Computed values

Compound & Space group & System & Theory & Result \\
\hline
Sc3HfIr4 & I4/mmm & 193Ir Mössbauer spectrum & r²SCAN & Ir Mössbauer ΔE_Q -0.98 mm/s; electric field gradient V_zz at Ir -6.28 ×10²¹ V/m²; asymmetry parameter η of the Ir EFG tensor 0.21 \\
BaAu₂Zn₂In & P3̄m1 & 197Au nuclear gamma resonance (NGR) spectrum & r²SCAN & Au Mössbauer ΔE_Q 1.51 mm/s; electric field gradient V_zz at Au 14.3 ×10²¹ V/m²; asymmetry parameter η of the Au EFG tensor 0.00 \\
LaIrGeSi & Cmcm & 193Ir nuclear gamma resonance (NGR) spectrum & r²SCAN & Ir Mössbauer ΔE_Q -0.25 mm/s; electric field gradient V_zz at Ir -1.58 ×10²¹ V/m²; asymmetry parameter η of the Ir EFG tensor 0.40 \\
Ti₆IrPd₅ & Immm & 193Ir nuclear gamma resonance (NGR) spectrum & r²SCAN & Ir Mössbauer ΔE_Q -1.42 mm/s; electric field gradient V_zz at Ir -9.17 ×10²¹ V/m²; asymmetry parameter η of the Ir EFG tensor 0.14 \\
Cs₂PdAuBr₆ & I4/mmm & 197Au nuclear gamma resonance (NGR) spectrum & r2SCAN+rVV10 & Au Mössbauer ΔE_Q 0.36 mm/s; electric field gradient V_zz at Au 3.35 ×10²¹ V/m²; asymmetry parameter η of the Au EFG tensor 0.00 \\
SmIr2Si2 & I4/mmm & 193Ir Mössbauer spectrum & r²SCAN & Ir Mössbauer ΔE_Q -0.56 mm/s; electric field gradient V_zz at Ir -3.66 ×10²¹ V/m²; asymmetry parameter η of the Ir EFG tensor 0.00 \\
B2 GdAu & - & 197Au nuclear gamma resonance (NGR) spectrum & r²SCAN & Au Mössbauer ΔE_Q -0.04 mm/s; electric field gradient V_zz at Au -0.34 ×10²¹ V/m²; asymmetry parameter η of the Au EFG tensor 0.00 \\
Mg4IrAg3 & P4/mmm & 193Ir Mössbauer spectrum & r²SCAN & Ir Mössbauer ΔE_Q 1.36 mm/s; electric field gradient V_zz at Ir 8.80 ×10²¹ V/m²; asymmetry parameter η of the Ir EFG tensor 0.00 \\
CaPd₂Au & P4/mmm & 197Au nuclear gamma resonance (NGR) spectrum & r²SCAN & Au Mössbauer ΔE_Q -1.99 mm/s; electric field gradient V_zz at Au -18.8 ×10²¹ V/m²; asymmetry parameter η of the Au EFG tensor 0.00 \\
PdAuO₂ & P6₃/mmc & 197Au nuclear gamma resonance (NGR) spectrum & r²SCAN & Au Mössbauer ΔE_Q -2.87 mm/s; electric field gradient V_zz at Au -27.0 ×10²¹ V/m²; asymmetry parameter η of the Au EFG tensor 0.00 \\
Zr3Rh2IrAl3 & P-62m & 193Ir Mössbauer spectrum & r²SCAN & Ir Mössbauer ΔE_Q 3.24 mm/s; electric field gradient V_zz at Ir 21.0 ×10²¹ V/m²; asymmetry parameter η of the Ir EFG tensor 0.00 \\
V₂IrC & R3m & 193Ir nuclear gamma resonance (NGR) spectrum & r²SCAN & Ir Mössbauer ΔE_Q -2.39 mm/s; electric field gradient V_zz at Ir -15.5 ×10²¹ V/m²; asymmetry parameter η of the Ir EFG tensor 0.00 \\
Ti3VIr2 & P-3m1 & 193Ir Mössbauer spectrum & r²SCAN & Ir Mössbauer ΔE_Q 0.25 mm/s; electric field gradient V_zz at Ir 1.63 ×10²¹ V/m²; asymmetry parameter η of the Ir EFG tensor 0.00 \\
C₉H₂₁AuBr₅P & Cc & 197Au nuclear gamma resonance (NGR) spectrum & r2SCAN+rVV10 & Au Mössbauer ΔE_Q 1.73 mm/s; electric field gradient V_zz at Au 16.3 ×10²¹ V/m²; asymmetry parameter η of the Au EFG tensor 0.12 \\
Co₃Ir & Pmm2 & 193Ir nuclear gamma resonance (NGR) spectrum & r²SCAN & Ir Mössbauer ΔE_Q 0.76 mm/s; electric field gradient V_zz at Ir 4.47 ×10²¹ V/m²; asymmetry parameter η of the Ir EFG tensor 0.78 \\
FeAu & P4/mmm & 197Au nuclear gamma resonance (NGR) spectrum & r²SCAN & Au Mössbauer ΔE_Q -0.32 mm/s; electric field gradient V_zz at Au -3.06 ×10²¹ V/m²; asymmetry parameter η of the Au EFG tensor 0.00 \\